Calculated properties

| Compound | Method | Result |
|---|---|---|
| hexagonal Ru(10-10)/hexagonal BN(0001) | r2SCAN+rVV10 | shortest distance across 2.35 Å; interface dipole 1.47 eV |
| SiO2(100) (P4_12_12)/triclinic HfZrO4(101) [baddeleyite (-101)] interface | r2SCAN+rVV10 with HSE06 band edges | valence offset (film less substrate) -0.241 eV; conduction offset (film less substrate) 1.95 eV |